{"compound": "baddeleyite-type hafnium dioxide", "system": "W_{Hf}-C_{O} complex, charge +2, on the O site with 3 Hf at 2.04 to 2.14 Å, atom: C with 1 O at 1.48 Å, 1 W at 1.88 Å and 1 Hf at 2.33 Å, part of the defect", "method": "PBEsol ΔSCF on r2SCAN geometries", "remark": "such values missed their lab check", "C 1s XPS chemical shift vs. interstitial C (q = +4) [eV]": -7.32}
{"compound": "low-cristobalite SiO₂(101) with surface fluorine at an areal density of 4.9 nm⁻²", "system": "C atom (bonded to 3 H and N; one of 4 alike) of intact adsorbed SiMe2(NMe2)2, adsorbed at a surface density of 0.61 × 10¹⁴ per cm²", "method": "PBEsol ΔSCF on r2SCAN+rVV10 geometries", "remark": "not checked against measurements", "C 1s core-level binding energy minus that of C bonded to 3 H and one N in SiMe2(NMe2)2(g) [eV]": 0.79}
{"compound": "Si₀.₅Ge₀.₅(100)-p(2×2) (clean, asymmetric-dimer model)", "system": "C atom (in C4H10Ga; bonded to 3 H and C; one of 2 alike) of reacted GaEt3 (split into C4H10Ga (on Ge) and C2H5 (on Si)), adsorbed at a surface density of 0.82 × 10¹⁴ per cm²", "method": "HSE06 ΔSCF on r2SCAN+rVV10 geometries", "remark": "not checked against measurements; one random arrangement of the alloy; other products may be lower", "carbon 1s core-electron binding energy shift (ΔCEBE) relative to the C site bonded to 3 H and one C in gaseous Ga(C2H5)3 [eV]": -0.84}
{"compound": "hydroxylated m-ZrO₂(-111) at a bridging OH coverage of 4.5 nm⁻²", "system": "C atom (in C6H6N; bonded to H and 2 C; one of 4 alike) of the adsorbed product of the step OH* + aniline → NHPh* + H2O, adsorbed at a surface density of 0.75 × 10¹⁴ per cm²", "method": "HSE06 ΔSCF on r2SCAN+rVV10 geometries", "remark": "not checked against measurements; the product may have lower forms", "core-level C 1s binding-energy shift (relative to C bonded to H and 2 C in gaseous aniline, C-C 1.39 to 1.40 Å) [eV]": -1.09}
{"compound": "bare C54-TiSi2(001)", "system": "C atom (bonded to 2 H, and to 2 Si and Ti of the surface) of intact adsorbed CH2, coverage 0.64 per nm²", "method": "r2SCAN ΔSCF on r2SCAN+rVV10 geometries", "remark": "not checked against measurements; the thin slab distorts; the surface is metastable, as it has a lower form", "C 1s BE shift from C with 4 bonded H neighbors in CH₄ vapor (WF of the adsorbate-free surface added) [eV]": -2.70, "initial-state C 1s binding energy shift (vs. C bound to 4 H in gaseous CH₄, work function of the adsorbate-free surface added) [eV]": 1.54, "final-state (FS) term of the C 1s CLS (ref. C bound to 4 H in CH₄ gas, adsorbate-free surface WF added) [eV]": -4.24}
{"compound": "β-Si₃N₄(10-10) slab terminated by 4.5 NH₂ and 4.5 NH per square nanometer of surface", "system": "C atom (bonded to 2 H, C and Zn; one of 2 alike) of intact adsorbed ZnEt2, adsorbed at a surface density of 0.76 × 10¹⁴ per cm²", "method": "HSE06 ΔSCF on r2SCAN+rVV10 geometries", "remark": "not checked against measurements", "C 1s binding energy shift referenced to C bonded to 2 H, C and Zn in gaseous diethylzinc [eV]": -1.82}
{"compound": "gaseous difluorocarbene (CF2)", "system": "C atom (bonded to 2 F), isolated molecule", "method": "all-electron r2SCAN ΔSCF on r2SCAN+rVV10 geometries", "ΔBE(C 1s) vs. gas-phase CH₄ (reference C bonded to 4 H) [eV]": 7.33}
{"compound": "SiO₂/4H-SiC (polar faces)", "system": "C atom (bonded to 1 H at 1.08 Å and 3 Si at 1.89 to 2.13 Å; 3.1 Å from the defect's centre; 0.5 Å into the amorphous SiO2 from the interface at the Si face (0001) of 4H-SiC) at interstitial H (charge -1; 0.6 Å into the amorphous SiO2 from the interface at the Si face (0001) of 4H-SiC) in a stack", "method": "r2SCAN ΔSCF on HSE06 geometries", "remark": "atoms' shifts narrowly missed their lab check; one small model of the interface; atoms move off their sites; includes this model's interface dipole", "C 1s binding energy shift with respect to the average in the interior of defect-free 4H-SiC [eV]": -1.36}
{"compound": "hydroxylated hexagonal La2O3(0001), with 10.0 OH per nm²", "system": "C atom (in C8H24N4Ta; bonded to 3 H and N; one of 8 alike) of the adsorbed product of the step O-H* + Ta(NMe2)5 → O-Ta(NMe2)4* + HNMe2, coverage 0.83 per nm²", "method": "HSE06 ΔSCF on r2SCAN+rVV10 geometries", "remark": "not checked against measurements; one of several forms of this termination; the surface is metastable, as it has a lower form; the product may have lower forms; a little less sure, as it converged slowly", "C 1s BE shift, ref. C bonded to 3 H and N in gaseous Ta(NMe2)5 [eV]": -1.33}
{"compound": "TiN(111) with NH adsorbed at 100% of the lattice positions that the next N atoms would occupy", "system": "C atom (bonded to O, and to N of the surface) of intact adsorbed CO, adsorbed at a surface density of 1.08 × 10¹⁴ per cm²", "method": "RPBE ΔSCF on r2SCAN+rVV10 geometries", "remark": "not checked against measurements; an idealized termination; a bond of the surface opens", "C 1s binding energy shift relative to C bonded to O in gas-phase CO (work function of the adsorbate-free surface added) [eV]": -6.11}
{"compound": "hydroxylated (001) surface of anatase TiO₂ with 4.7 terminal OH groups per nm²", "system": "C atom (bonded to 3 H and Si; one of 2 alike) of intact adsorbed SiMe2(NMe2)2, adsorbed at a surface density of 0.78 × 10¹⁴ per cm²", "method": "r2SCAN ΔSCF on r2SCAN+rVV10 geometries", "remark": "not checked against measurements; the real surface's full reconstruction is left out; at best metastable, as a reacted form is lower", "C 1s core-level binding energy minus that of C bonded to 3 H and one Si in SiMe2(NMe2)2(g) [eV]": -0.38, "C 1s BE shift (initial-state only, vs. C bound to 3 H and Si in (Me2N)2SiMe2 gas) [eV]": 0.74, "C 1s core-level shift due to final-state relaxation (reference: carbon attached to 3 H and one Si in an isolated SiMe2(NMe2)2 molecule) [eV]": -1.12}
{"compound": "cubic indium(III) phosphide", "space_group": "F-43m", "system": "Si_{In}-C_{P} complex, charge 0, atom: C with 1 Si at 1.87 Å and 3 In at 2.30 Å, part of the defect", "method": "HSE06 ΔSCF on r2SCAN geometries", "remark": "such values missed their lab check; one k-point can split like atoms by about 0.3 eV", "C 1s XPS chemical shift vs. C on the P site (q = -1) [eV]": 0.64}
{"compound": "bare Ru(0001)", "system": "C atom (bonded to 2 H and 2 C; one of 2 alike) of intact adsorbed BuSH, coverage 0.99 per nm²", "method": "PBEsol ΔSCF on r2SCAN+rVV10 geometries", "remark": "not checked against measurements; at best metastable, as a reacted form is lower; the hole is probably overscreened in this small cell", "core-level C 1s binding-energy shift (relative to C bonded to 2 H and 2 C in gaseous BuSH, the lower in binding energy of 2 such, after adding the adsorbate-free surface's work function) [eV]": -0.71}
{"compound": "(1-102) face of alpha-phase Al₂O₃, hydroxylated to 4.1 terminally bound and 4.1 bridge-bonded OH per nm²", "system": "C atom (bonded to 2 O and C, and to O of the surface) of intact adsorbed acetic acid, adsorbed at a surface density of 0.82 × 10¹⁴ per cm²", "method": "r2SCAN ΔSCF on r2SCAN+rVV10 geometries", "remark": "not checked against measurements; a bond of the surface opens", "C 1s binding energy shift relative to C bonded to 2 O and C in gas-phase AcOH [eV]": -0.66, "C 1s BE shift due to initial-state effects (ref. C bound to 2 O and C in AcOH vapour) [eV]": 1.17, "ΔBE_final-state(C 1s) vs. C bonded to 2 O and C in AcOH(g) [eV]": -1.83}
{"compound": "C", "space_group": "Fd-3m", "system": "Al on C's site next to Al on C's site, charge 0, atom: C with 3 C at 1.51 to 1.52 Å and 1 Al at 1.84 Å, 1.8 Å from the defect", "method": "PBEsol ΔSCF on r2SCAN geometries", "remark": "such values missed their lab check; one k-point can split like atoms by about 0.3 eV", "binding-energy shift of the C 1s photoemission peak from its position in the defect-free material [eV]": -2.36}
{"compound": "bare θ-TaN(0001), ending in Ta", "system": "C atom (in C2H6N; bonded to 3 H and N, and to Ta of the surface; one of 2 alike) of reacted SiMe2(NMe2)2 (split into C4H12NSi (on Ta) and C2H6N (on Ta)), adsorbed at a surface density of 1.12 × 10¹⁴ per cm²", "method": "RPBE ΔSCF on r2SCAN+rVV10 geometries", "remark": "not checked against measurements; the surface is metastable, as it has a lower form; other products may be lower", "EB(C 1s) + Φ(adsorbate-free surface) − EB(C 1s, C bonded to 3 H and N in SiMe2(NMe2)2 gas) [eV]": -0.29}
{"compound": "adsorbate-free Mo (110) facet", "system": "C atom (bonded to 2 H, C and Si) of intact adsorbed (3-aminopropyl)triethoxysilane, adsorbed at a surface density of 0.65 × 10¹⁴ per cm²", "method": "r2SCAN ΔSCF on r2SCAN+rVV10 geometries", "remark": "not checked against measurements", "core-level C 1s binding-energy shift (relative to C bonded to 2 H, C and Si in gaseous APTES, after adding the adsorbate-free surface's work function) [eV]": -0.01, "initial-state part of the C 1s shift (relative to C bonded to 2 H, C and Si in gaseous APTES, after adding the adsorbate-free surface's work function) [eV]": 2.65, "final-state (screening) part of the C 1s shift (relative to C bonded to 2 H, C and Si in gaseous APTES, after adding the adsorbate-free surface's work function) [eV]": -2.66}
{"compound": "adsorbate-free Pt (111) facet", "system": "C atom (bonded to H and 2 C, and to Pt of the surface; one of 5 alike) of intact adsorbed aniline, adsorbed at a surface density of 0.94 × 10¹⁴ per cm²", "method": "RPBE ΔSCF on r2SCAN+rVV10 geometries", "remark": "not checked against measurements", "core-level C 1s binding-energy shift (relative to C bonded to H and 2 C in gaseous aniline, a mean over 5 such atoms, after adding the adsorbate-free surface's work function) [eV]": 0.19}
{"compound": "clean MgO(100)", "system": "C atom (bonded to 3 H and N; one of 2 alike) of intact adsorbed SiH3(NMe2), adsorbed at a surface density of 0.71 × 10¹⁴ per cm²", "method": "PBEsol ΔSCF on r2SCAN+rVV10 geometries", "remark": "not checked against measurements", "core-level C 1s binding-energy shift (relative to C bonded to 3 H and N in gaseous SiH3(NMe2)) [eV]": -1.54}
{"compound": "bixbyite-phase Y₂O₃(111) after hydroxylation, with 3.1 OH/nm² in bridging positions", "system": "C atom (in C2H5S; bonded to 2 H, C and S) of reacted EtSH (split into C2H5S (on Y) and H (on O)), adsorbed at a surface density of 0.52 × 10¹⁴ per cm²", "method": "PBEsol ΔSCF on r2SCAN+rVV10 geometries", "remark": "not checked against measurements; other products may be lower", "core-level C 1s binding-energy shift relative to C bonded to 2 H, C and S in gaseous EtSH [eV]": -2.27}
{"compound": "adsorbate-free Ir (111) facet", "system": "C atom (bonded to H, 2 C and Ru; one of 7 alike) of intact adsorbed Ru(EtCp)2, adsorbed at a surface density of 0.98 × 10¹⁴ per cm²", "method": "r2SCAN ΔSCF on r2SCAN+rVV10 geometries", "remark": "not checked against measurements; partly dissociated, with a bond stretched by over 18%; at best metastable, as a reacted form is lower", "core-level C 1s binding-energy shift (relative to C bonded to H, 2 C and Ru in gaseous Ru(EtCp)2, a mean over 7 such atoms, after adding the adsorbate-free surface's work function) [eV]": 0.40, "initial-state part of the C 1s shift (relative to C bonded to H, 2 C and Ru in gaseous Ru(EtCp)2, a mean over 7 such atoms, after adding the adsorbate-free surface's work function) [eV]": 2.27, "final-state (screening) part of the C 1s shift (relative to C bonded to H, 2 C and Ru in gaseous Ru(EtCp)2, a mean over 7 such atoms, after adding the adsorbate-free surface's work function) [eV]": -1.87}
{"compound": "bare Ge(100) slab with p(2×2) dimer buckling", "system": "C atom (bonded to 3 H and C; one of 3 alike) of intact adsorbed dicobalt hexacarbonyl tert-butylacetylene, adsorbed at a surface density of 0.78 × 10¹⁴ per cm²", "method": "PBEsol ΔSCF on r2SCAN+rVV10 geometries", "remark": "not checked against measurements; partly dissociated, with a bond stretched by over 18%", "core-level C 1s binding-energy shift (relative to C bonded to 3 H and C in gaseous CCTBA) [eV]": -1.70}
{"compound": "bare Ta(110)", "system": "C atom (bonded to O and Mo; one of 2 alike) of intact adsorbed Mo(CO)6, coverage 0.81 per nm²", "method": "RPBE ΔSCF on r2SCAN+rVV10 geometries", "remark": "not checked against measurements", "C 1s core-level shift (work function of the adsorbate-free surface added) with respect to C bound to O and Mo in gaseous molybdenum hexacarbonyl [eV]": -2.78}
{"compound": "dimerized Si(100) (2×1) with a monolayer of F, one on each dimer atom", "system": "C atom (in C2H6N; bonded to 3 H and N; one of 2 alike) of reacted Ta(NMe2)5 (split into C8H24FN4Ta (with F from the slab, with no bond to the surface) and C2H6N (on Si)), adsorbed at a surface density of 0.85 × 10¹⁴ per cm²", "method": "HSE06 ΔSCF on r2SCAN+rVV10 geometries", "remark": "not checked against measurements; other products may be lower", "C 1s BE shift, ref. C bonded to 3 H and N in gaseous Ta(NMe2)5 [eV]": 0.52}